r2SCAN gives Y4SbSe3 (space group I4/mmm) a reflectivity difference ΔR between polarisations at λ = 633 nm of 6 points, an avg. imaginary dielectric constant from band-to-band transitions (800–2500 nm) of 2.8, a volume-normalized absorption cross-section of a small spherical particle in water, averaged over λ = 700–1350 nm of 24.4 μm² per μm³ and a volume-normalized absorption cross-section of a small spherical particle in water, averaged over λ = 400–700 nm of 19.8 μm² per μm³.

r2SCAN gives Sc3Hf5N8 (space group R-3m) a reflectivity difference ΔR between polarisations at λ = 633 nm of 1 points and a redness minus yellowness (a* − b*) of -59.6.

r2SCAN predicts that Cs4Rb2O (space group P2_1/m, no. 11) has a reflectivity difference ΔR between polarisations at λ = 633 nm of 8 points, an avg. imaginary dielectric constant from band-to-band transitions (800–2500 nm) of 4.15, a volume-normalized absorption cross-section of a small spherical particle in water, averaged over λ = 700–1350 nm of 52.2 μm² per μm³ and a volume-normalized absorption cross-section of a small spherical particle in water, averaged over λ = 400–700 nm of 10.7 μm² per μm³.

PBEsol gives Nd2BiO2 (space group I4/mmm, no. 139) (wavelength: 633, thickness: 10) a reflectivity difference ΔR between polarisations at λ = 633 nm of 6 points, a volume-normalized absorption cross-section of a small spherical particle in water, averaged over λ = 400–700 nm of 7.8 μm² per μm³, a volume-normalized absorption cross-section of a small spherical particle in water, averaged over λ = 700–1350 nm of 22.7 μm² per μm³ and an avg. imaginary dielectric constant from band-to-band transitions (800–2500 nm) of 2.0.

r2SCAN gives Ba6Ti7Ta9O42 (space group Cm, no. 8) a reflectivity difference ΔR between polarisations at λ = 633 nm of 1 points, an avg. imaginary dielectric constant from band-to-band transitions (800–2500 nm) of 0.5, a volume-normalized absorption cross-section of a small spherical particle in water, averaged over λ = 700–1350 nm of 0.42 μm² per μm³ and a volume-normalized absorption cross-section of a small spherical particle in water, averaged over λ = 400–700 nm of 0.3 μm² per μm³.

r²SCAN+rVV10 predicts that NbSeS (space group P-3m1, no. 164) has a reflectivity difference ΔR between polarisations at λ = 633 nm of 12 points.

r2SCAN predicts that Ho3SnTe2 (space group C2/m, no. 12) has a reflectivity difference ΔR between polarisations at λ = 633 nm of 1 points.

r²SCAN+rVV10 predicts that Sc2GeO2 (space group I4/mmm) has a reflectivity difference ΔR between polarisations at λ = 633 nm of 60 points.

r2SCAN gives Sc4TiN5 (space group I4/mmm, no. 139) a reflectivity difference ΔR between polarisations at λ = 633 nm of 2 points and a redness minus yellowness (a* − b*) of -1.3.

r2SCAN gives MgNi2Sb (space group Fm-3m) a reflectivity difference ΔR between polarisations at λ = 633 nm of 0 points, an avg. imaginary dielectric constant from band-to-band transitions (800–2500 nm) of 2.9, a volume-normalized absorption cross-section of a small spherical particle in water, averaged over λ = 700–1350 nm of 9.1 μm² per μm³ and a volume-normalized absorption cross-section of a small spherical particle in water, averaged over λ = 400–700 nm of 16.0 μm² per μm³.

r2SCAN gives ZnIn5O8 (space group F-43m) a reflectivity difference ΔR between polarisations at λ = 633 nm of 0 points and a redness minus yellowness (a* − b*) of 16.4.

r2SCAN gives Ba4SnSb (space group I4_1/amd, no. 141) a reflectivity difference ΔR between polarisations at λ = 633 nm of 1 points and a redness minus yellowness (a* − b*) of 8.1.